{"compound": "Al3Ti", "space_group": "I4/mmm", "system": "Al vacancy, the 2b Al site, D022 structure", "method": "PBEsol + dilute-defect thermodynamics", "remark": "not checked against measurements", "effective defect formation energy in the stoichiometric compound at low temperature [eV]": 2.34}
{"compound": "polar orthorhombic (Pca21) HfO2 with Nd on 12.5% of the cation sites and compensating vacancies on 3.12% of the O sites", "system": "stress-free, one quasi-random Hf28Nd4O62 cell, uniform polarization reversal with oxygen crossing the cation planes, through Pbcm", "method": "DFT-r2SCAN", "remark": "not checked against measurements; the polar phase is strongly distorted; includes an atom's hop to another site", "ferroelectric switching barrier [meV per formula unit]": 195.1, "energy of the switched state referenced to the as-built state, dopants staying on the same sites [meV per formula unit]": 25.4, "spontaneous polarization P_s (half the switched charge along c) [μC cm⁻²]": 75.2}
{"compound": "non-crystalline InGaZnO4", "system": "Zn atom (neighbours O at 1.95, 1.98, 2.07 and 2.11 Å; H at 1.69 Å; nearest metal Zn at 2.72 Å; 1.69 Å from the defect) at interstitial H (charge 0; as H on metal; nearest metals Zn at 1.7 Å, Ga at 2.2 Å, Zn at 2.8 Å, Ga at 2.8 Å and Ga at 3.0 Å)", "method": "DFT-r2SCAN", "remark": "a learned potential made the glass; this form is never the stable one in HSE06", "s-like net spin within the atom's PAW radius [electrons]": -0.013, "p component of the local spin magnetization in the PAW sphere [electrons]": 0.016, "d contribution to the atomic spin moment inside the PAW sphere [electrons]": 0.076}
{"compound": "gas-phase dissociative ionization e⁻ + GaCl2(StBu) → GaCl(StBu) + Cl⁺ + 2 e⁻", "method": "PBE0-D3(BJ)//ωB97X-D3(BJ)", "remark": "not checked against measurements", "minimum energy thermochemically required for the reaction at 0 K [eV]": 17.12}
{"compound": "Si(111), with one H on each top Si atom", "system": "etch step (*Si)SiCl3 → *SiCl + SiCl2(g) (SiCl2 leaving), 1.15 nm² cell", "method": "r2SCAN+rVV10", "remark": "this method missed its lab check on barriers", "kinetic barrier [eV]": 1.92, "activation energy of the reverse reaction, measured from the adsorbed products [eV]": 0.20, "overall activation barrier including product desorption (maximum energy increase from any state to a subsequent one) [eV]": 2.00}
{"compound": "OH-terminated amorphous TiO2 (4.1 OH nm⁻²)", "system": "reaction Ti(NMe2)4 → Ti(NMe2)3* + NMe2* (Ti(NMe2)4 = tetrakis(dimethylamido)titanium), 10 Pa gas pressure, 1.46 nm² cell", "method": "transition-state theory on rev-vdW-DF2//r2SCAN+rVV10", "remark": "this method missed its lab check on sticking probabilities; a higher saddle may lie on the way; one patch of a glass that a learned potential made; with estimated vibrations", "base-10 logarithm of the unimolecular rate constant from the adsorbed state in s⁻¹ at 250 °C": 11.4}
{"compound": "Ni at the coincidence interface of Cu(111) with Ti-terminated TiN(111)", "system": "one solute atom per 0.66 nm², matched at 4:3 surface cells, rotated by 30°, TiN strained by -2.4% and -2.4%", "method": "RPBE", "remark": "the same calculation in r2SCAN missed its lab check; an idealized interface, with no sites tried inside the TiN; the conductor would break within itself first", "ΔW_sep per solute atom (Rice-Wang), solute on the Cu fracture surface, negative for embrittlement [eV]": 0.22}
{"compound": "gas-phase reaction of Ni(PF3)3 with HI giving the oxidative-addition product NiHI(PF3)3", "method": "transition-state theory with Eckart tunneling on ωB97M-V//ωB97X-D3(BJ)", "remark": "this method missed its lab check on rates; in ωB97M-V at 300 °C it's limited by collisions, so only an upper bound; overstated, as the saddle lies below the reactants; may be far slower at low pressure", "log10 per-collision reaction probability (HPL, 100 °C)": 0.0, "log10 per-collision reaction probability (HPL, 200 °C)": 0.0, "log10 per-collision reaction probability (HPL, 300 °C)": -0.2, "log10 per-collision reaction probability (HPL, 400 °C)": -0.5}
{"compound": "amorphous In-Ga-Zn oxide (In:Ga:Zn = 1:1:2)", "system": "O atom (bonded to 1 Ga and 2 Zn; 3.20 Å from the defect) at an O vacancy (charge +2; the missing O was bonded to 2 Ga and 1 Zn; nearest metals Zn at 1.9 Å, Ga at 2.2 Å, Zn at 2.5 Å, Zn at 2.6 Å and Ga at 2.9 Å)", "method": "HSE06 on r2SCAN geometries", "remark": "such values missed their lab check; a learned potential made the glass; includes a lasting rearrangement of the glass", "electric quadrupole coupling constant C_Q of the O-17 nucleus [MHz]": 5.50}
{"compound": "hydroxylated wurtzite ZnO(0001) surface with a bridging OH density of 5.6 nm⁻²", "system": "reaction OH* + EtSH → SEt* + H2O (surface group's replacement), 1.08 nm² simulation cell", "method": "HSE06-D3(BJ)//r2SCAN+rVV10", "remark": "not checked against measurements; the polar slab has an unscreened field; the product isn't quite the equation's", "reaction energy from separated reactants to separated products [eV]": -0.91, "reaction energy to the adsorbed product state, referenced to the separated reactants, before desorption [eV]": -1.97, "energy required to desorb the gaseous product [eV]": 1.06}
{"compound": "the gas-phase ion-pair formation e⁻ + ZrCl3(NC4H8) → ZrCl2(NC4H8)⁺ + Cl⁻ + e⁻", "system": "ligand: pyrrolidino", "method": "PBE0-D3(BJ)//ωB97X-D3(BJ)", "remark": "not checked against measurements", "minimum energy thermochemically required for the reaction at 0 K [eV]": 8.10}
{"compound": "rock-salt titanium monocarbide", "system": "carbon-site vacancy", "method": "RPBE", "remark": "not checked against measurements", "principal value of the isotropic elastic dipole tensor, P (positive = expansive) [eV]": 1.3}
{"compound": "(benzene)(1,3-cyclohexadiene)ruthenium adsorbed on hydroxylated monoclinic HfO2(-111), with 2.3 terminal OH and 2.3 bridging OH per nm²", "system": "coverage 0.76 per nm², intact", "method": "r2SCAN+rVV10", "remark": "not checked against measurements", "adsorbate binding energy E_b (more negative = stronger binding) [eV]": -0.95}
{"compound": "gas-phase dissociative electron attachment e⁻ + TiCpH → TiH⁻ + Cp", "method": "PBE0-D3(BJ)//ωB97X-D3(BJ)", "remark": "not checked against measurements", "minimum energy thermochemically required for the reaction at 0 K [eV]": 3.70}
{"compound": "gaseous CMe⁺", "system": "singlet, cation of: methylcarbon", "method": "ωB97X-D3(BJ)", "zero-point energy E_ZP [eV]": 0.894, "ω_min (harmonic) [cm-1]": 301, "highest harmonic vibrational frequency [cm-1]": 2962}
{"compound": "Mg-V co-doped wurtzite AlN with 8.33% Mg and 4.17% V on the cation sites", "system": "stress-free, Al42Mg4V2N48 SQS supercell, one configuration, monodomain", "method": "DFT-PBEsol", "remark": "not checked against measurements", "e33 piezoelectric coefficient [C m⁻²]": 1.64, "e31 piezoelectric coefficient [C m⁻²]": -0.61, "e15 piezoelectric coefficient [C m⁻²]": -0.31, "clamped-film piezoelectric coefficient e31,f [C m⁻²]": -1.20}